Simulation summary

PBE0-D3(BJ)//ωB97X-D3(BJ) gives the gas-phase dissociative electron attachment e⁻ + Mo(O)H → MoH + O⁻ (remark: not checked against measurements) a 0 K thermochemical limit for the reaction of 4.25 eV.
r2SCAN ΔSCF on r2SCAN+rVV10 geometries gives a Si atom (in Cl5Si2; bonded to 3 Cl and Si, and to O of the surface) of reacted Si2Cl6 (split into Cl5Si2 (on Hf and O) and Cl (on Hf)) on hydroxylated m-HfO2(-111) with terminal and bridging OH coverages of 2.3 and 2.3 nm⁻² (0.76 nm⁻² coverage) (remark: its lab check passed, but had no case like this; other products may be lower) an EB(Si 2p3/2) (adsorbate-free surface E_vac = 0, calibrated to one experimental line) of 107.56 eV.